First-principles data

With r2SCAN+rVV10, we obtain for NiFrPS4 in I4/mcm a distance to the next valence band of 0.11 eV.